Computed values

| compound | symmetry | system | functional | result |
|---|---|---|---|---|
| Sc<sub>4</sub>RhBi intermetallic | P2<sub>1</sub>/m, monoclinic | - | r²SCAN | nearest neighbours (Sc–Rh) 2.64 Å; nearest neighbours (Sc–Bi) 3.00 Å |
| Ta<sub>3</sub>TeI<sub>4</sub>Br<sub>3</sub> | P3m1, trigonal | - | HSE06 | calculated least direct gap 1.44 eV; calculated band gap with spin-orbit coupling 1.36 eV; calculated least direct gap with spin-orbit coupling 1.40 eV |
| LiSr<sub>2</sub>Be(B<sub>2</sub>O<sub>5</sub>)(BO<sub>3</sub>) | P2<sub>1</sub>/c, monoclinic | - | r²SCAN | nearest neighbours (B–O) 1.35 Å; nearest neighbours (Be–O) 1.63 Å; nearest neighbours (Li–O) 1.86 Å; nearest neighbours (Sr–O) 2.48 Å |
| C9H13ClN2O2 | P-1 | - | r2SCAN+rVV10 | elastic constant (C45) -0.2 GPa; elastic constant (C46) 1.0 GPa; elastic constant (C56) -0.4 GPa |
| HgZr<sub>2</sub>Br<sub>4</sub> (mercury zirconium bromide) | C2/m, monoclinic | - | r2SCAN+rVV10 | hole density of states mass 1.6 m_e; effective density of valence states at 300 K 5.2e+19 per cm³; distance to the next valence band 0.30 eV |
| NaAg<sub>2</sub>CrBr<sub>6</sub> (sodium silver chromium bromide) | R3, rhombohedral | - | r2SCAN+U+rVV10 | formation energy -0.88 eV/atom |
| Li2MgZnAs2 | P-4m2 | - | r²SCAN | formation energy -0.74 eV/atom |
| V<sub>4</sub>AlC<sub>3</sub> MAX phase | - | - | r²SCAN | plasma frequency 2.52 eV; rms Fermi velocity 2.55 ×10⁵ m/s; resistivity times mean free path 21.8 ×10⁻¹⁶ Ω m²; lowest plasma frequency 1.56 eV; highest plasma frequency 2.88 eV; resistivity times mean free path along best axis 17.3 ×10⁻¹⁶ Ω m² |
| LiMoP<sub>2</sub>O<sub>7</sub> | P2<sub>1</sub>, monoclinic | - | r2SCAN+U | hole mass (at 8° from a) 7.2 m_e; hole mass (along b) 14 m_e; hole mass (at 8° from the normal to the ab plane) 25 m_e |
| SnVSbO<sub>6</sub> | P-31c, trigonal | - | r2SCAN+U | largest spin moment within a sphere 1.53 μB |
| Hf<sub>6</sub>CuAs<sub>2</sub> (hafnium copper arsenide) | P-62m, hexagonal | - | r²SCAN | elastic constant (C11) 246 GPa; elastic constant (C12) 87.7 GPa; elastic constant (C13) 104 GPa; elastic constant (C33) 193 GPa; elastic constant (C44) 97.3 GPa |
| In<sub>5</sub>Sn<sub>6</sub> intermetallic | C2/m, monoclinic | - | r²SCAN | unscreened plasma energy of free electrons 5.50 eV; least unscreened plasma energy over polarisations 5.36 eV; lowest plasmon 12.36 eV; plasmonic quality −ε1/ε2 at 633 nm 1.1; sunlight absorbed by an opaque piece 19 %; daylight through a 10 nm film 12 % |
| Tl<sub>3</sub>Cr<sub>2</sub>SbSe<sub>6</sub> | C2/m, monoclinic | Sb-121 Mossbauer data | r2SCAN+rVV10 | isomer shift against InSb (Sb) -7.02 mm/s; quadrupole coupling (Sb) 0.73 mm/s; field gradient Vzz (Sb) -1.67 ×10²¹ V/m²; field gradient's asymmetry (Sb) 0.42 |
| V<sub>6</sub>AlSb (vanadium aluminum antimonide) | Pm-3, cubic | - | r²SCAN | states at Fermi level with spin-orbit coupling 1.05 per eV per atom |
| CaPt<sub>2</sub>O<sub>6</sub> (calcium platinum oxide) | P-31m, trigonal | - | r²SCAN | permittivity at 633 nm (ε1) 4.4; permittivity at 633 nm (ε2) 0.94 |
| Ti2Pt2Ag | P4/mbm | - | r²SCAN | interband ε2 (3 eV) 13; interband ε2 (5 eV) 14 |
| Ca<sub>2</sub>NbN<sub>3</sub> (calcium niobium nitride) | Cmc2<sub>1</sub>, orthorhombic | - | r²SCAN | nearest neighbours (Nb–N) 1.92 Å; nearest neighbours (Ca–N) 2.37 Å |
| RbPbNbO<sub>4</sub> (rubidium lead niobium oxide) | P2<sub>1</sub>/m, monoclinic | - | HSE06 | calculated band gap 4.62 eV |
| Sc2CrAgC | P4/mmm | - | r²SCAN | net magnetic moment 0.49 μB/atom |
| NbRh intermetallic | P4/mmm, tetragonal | - | r²SCAN | resistivity times mean free path along worst axis 5.92 ×10⁻¹⁶ Ω m² |
| Sc2ZrIr3 | P4/mmm | - | r²SCAN | volume 17.0 Å³/atom |
| Ti2Co4Ga3 | P-3m1 | - | r²SCAN | interband ε2 (0.5 eV) 27; interband ε2 (0.75 eV) 17; interband ε2 (1 eV) 24; interband ε2 (1.25 eV) 24; interband ε2 (1.5 eV) 17; interband ε2 (2 eV) 25 |
| α-CaCl<sub>2</sub>·4H<sub>2</sub>O | - | - | r2SCAN+rVV10 shifted to the HSE06 gap | refractive index at 589 nm (at 41° from a) 1.59; refractive index at 589 nm (at 44° from b) 1.63; refractive index at 589 nm (at 57° from a) 1.63 |
| Zr<sub>3</sub>TiC<sub>2</sub>Se<sub>2</sub> | P3m1, trigonal | - | r²SCAN | absorption of a small sphere in water (400 to 700 nm) 19 μm²/μm³; absorption of a small sphere in water (700 to 1350 nm) 6.0 μm²/μm³ |
| SrLa<sub>3</sub>Pd<sub>8</sub> intermetallic | R3m, rhombohedral | - | r²SCAN | interband ε2 (3 eV) 18; interband ε2 (5 eV) 8.2 |
| Rb2PbU3O12 | R-3m | - | r²SCAN | electron mass (in the ab plane) 6.0 m_e; electron mass (along c) 5.8 m_e |
| SrGe<sub>7</sub>N<sub>10</sub> | Pc, monoclinic | - | HSE06 | calculated band gap 3.71 eV |
| Rh<sub>8</sub>AuB<sub>5</sub> (rhodium gold boride) | C2/m, monoclinic | - | r²SCAN | mean Bader charge (Rh) -0.10 e; mean Bader charge (Au) -0.31 e; mean Bader charge (B) 0.23 e |
| Nb<sub>5</sub>Co<sub>4</sub>P<sub>4</sub> (niobium cobalt phosphide) | I4/m, tetragonal | - | r²SCAN | electrons per atom (filled shells, Nb 4d) 4.4; band centre from the Fermi level (filled shells, Nb 4d) -3.11 eV; electrons per atom (filled shells, Co 3d) 7.9; band centre from the Fermi level (filled shells, Co 3d) -2.53 eV; electrons per atom (filled shells, P 3p) 3.6; band centre from the Fermi level (filled shells, P 3p) -5.58 eV |
| Pr<sub>2</sub>TiO<sub>5</sub> (praseodymium titanium oxide) | Pnma, orthorhombic | - | r²SCAN | electron mass (along b) 1.7 m_e; electron mass (along c) 2.1 m_e |
| CaLaIr<sub>2</sub>Ga intermetallic | Imm2, orthorhombic | - | r²SCAN | interband ε2 (3 eV) 14; interband ε2 (5 eV) 6.8 |
| C<sub>12</sub>H<sub>16</sub>N<sub>6</sub>O<sub>2</sub> | C2/c, monoclinic | - | r2SCAN+rVV10 | hole mass (at 18° from a) 2.4 m_e; hole mass (along b) 8.0 m_e; hole mass (at 18° from the normal to the ab plane) 11 m_e |